According to r2SCAN+rVV10, a (10-11)-oriented surface of Sn2AgSe3 (P-3m1, trigonal) has an E_vac − EF of 4.94 eV. According to r2SCAN, a (001)-oriented surface of NiV8 (I4/mmm, tetragonal) (treated as non-magnetic) has an E_vac − EF of 3.76 eV.